Task: estimate the HSE06 ΔSCF on r2SCAN+rVV10 geometries result for a surface Si atom (bonded to 3 Si, and to C of the adsorbate; 0.4 Å below the adsorbate-free surface's top heavy atom; one of 2 alike) beside intact adsorbed MgCp2 on adsorbate-free Si(100) with buckled Si-Si dimers in a p(2×2) arrangement (surface coverage 0.85 nm⁻²) (remark: its lab check passed, but had no case like this; partly dissociated, with a bond stretched by over 18%).
Answer: Si 2p3/2 binding energy (referenced to the vacuum level of the adsorbate-free surface, calibrated to one measured line) 104.68 eV and Si 2p3/2 BE shift from the substrate signal 0.39 eV